Simulation summary

DFT-PBE predicts that a neutral tellurium vacancy (site 1 of 2) in In₂GaTe₃ [Immm, No. 71] (30-atom simulation cell, with respect to the elemental phases) has a defect formation energy of 1.39 eV.

DFT (LDA) gives marcasite FeTe₂ (remark: doubtful: it includes the strain energy of another functional's geometry) a ΔH_f of -0.30 eV/atom. In experiments on it, the formation enthalpy is -17.2 kcal/mol (298 K).

DFT-PBE predicts that the (11-20) surface of Li4PCl [R-3m] (8.4 Å film) has an IP of 3.97 eV.

DFT-PBE gives ordered Hf₀.₇₅Zr₀.₂₅N [Pm-3m, No. 221] a polycrystalline Poisson's ratio ν (Hill average) of 0.253.

DFT (LDA) predicts that ordered ZnS₀.₈Se₀.₂ [Imm2, No. 44] has a theoretical energy band gap of 1.56 eV.

DFT-PBE predicts that a (001)-oriented WPt surface [Pmma, No. 51] (15.0 Å thick film) has a density of electronic states g(E) within roughly 0.2 eV on either side of the Fermi level of 0.763 states/eV per atom.

PBE0@PBE predicts that a 2D sheet of ordered Al₀.₂₅In₀.₇₅Se [P1, No. 1] (thickness of 4 layers) has a theoretical energy band gap of 2.67 eV.

DFT-PBE predicts that hafnium at the tungsten position (site 1 of 2) in ordered W₀.₇₅Mo₀.₂₅Si₂ [P2/m, No. 10] (1 out of 6) has a density of electronic states g(E) within roughly 0.4 eV on either side of the Fermi level of 0.228 states/eV per atom.

MACE-MPA-0 (machine-learned potential) gives NiPdSi₂ [P2₁, No. 4] a ΔH_f of -0.39 eV/atom.

PBE+D3(BJ) gives a 2D sheet of ordered CuS₀.₅Te₀.₅ [P4mm, No. 99] (thickness of 2 layers) a mean nearest-neighbour (NN) spacing of 2.372 Å, a height difference Δz between the highest and lowest atoms of 8.860 Å and a mean spacing of neighbouring layers of 5.573 Å.

DFT-PBEsol predicts that hafnium at the silicon position in willemite-II Si₃N₄ (1 out of 12) has a theoretical largest gap near E_F of 3.411 eV and a theoretical electronic gap between occupied and empty levels of 3.411 eV. Experimentally, undoped Si3N4 (amorphous) has a band gap of 5.0 eV (stoichiometric).

SevenNet-l3i5+D3(BJ) (machine-learned potential) predicts that Sb2STe2 [R3m] has a VRH shear modulus G of 16.92 GPa, a Young's modulus (Voigt–Reuss–Hill average) of 45.60 GPa, a C11 of 78.59 GPa, a C12 of 42.01 GPa, a C13 of 41.01 GPa and a C33 of 53.62 GPa.

vdW-DF-cx gives a neutral potassium vacancy in K₂GeF₆ [P-3, No. 147] (27-site supercell) a total spin moment m_s of the cell of 1 Bohr magnetons and a maximum spin magnetic moment on a single atom of 0.076 Bohr magnetons.

DFT-PBEsol predicts that the (11-20) surface of CoAl [R-3m] (5.4 Å film) has a magnetic moment per atom of 0.36 Bohr magnetons per atom.

DFT-PBEsol predicts that a (100)-oriented WMoN surface [I-4m2, No. 119] (4.2 Å thick film) has a work function Φ of 4.16 eV.

DFT-PBE gives a (100)-oriented Fe₃PtNi₂ surface [Cmmm, No. 65] (7.3 Å thick film) a work function Φ of 4.68 eV.

DFT-r2SCAN predicts that a neutral tin antisite on the copper site in CoCuSn₂ [P-3m1, No. 164] (36-site supercell) has a density of electronic states g(E) within roughly 0.4 eV on either side of the Fermi level of 0.549 states/eV per atom.

DFT-PBEsol gives a (010)-oriented TiPtSi₂ surface [Pmn2₁, No. 31] (10.9 Å thick film) a mean nearest-neighbour (NN) spacing of 2.490 Å, a film thickness t from the outermost nuclear positions of 9.358 Å and a shortest interatomic contact of 2.421 Å.

DFT-PBE gives Zr₂CN [R-3m, No. 166] a ΔH_f of -1.40 eV/atom.

r²SCAN+SOC predicts that Cs₂Os₄O₁₁N [P1, No. 1] (short dopant–dopant distance) has a density of electronic states g(E) within roughly 0.4 eV on either side of the Fermi level of 0.481 states/eV per atom.

DFT-PBE gives barium at the rubidium position in RbKBrI [P4/mmm, No. 123] (dopant: Ba, 25%) a theoretical largest gap near E_F of 3.659 eV and a theoretical electronic gap between occupied and empty levels of 0.000 eV.

PBEsol+D3(BJ) predicts that a (110)-oriented zinc-blende GaN surface [F-43m, No. 216] (11.0 Å thick film) (remark: doubtful: it includes the strain energy of another functional's geometry) has a surface energy of 2.49 J m-2.

DFT-PBEsol predicts that In₄GaAs₂Sb₃ [R3m, No. 160] has a unit-cell parameter a of 4.437 Å, a cell length c of 54.30 Å, a density of 5.619 g/cm3, a mean nearest-neighbour (NN) spacing of 2.676 Å and a shortest interatomic contact of 2.629 Å.

PET-OMat-S (machine-learned potential) gives WGeSi [I4mm, No. 107] a C44 of 142.5 GPa.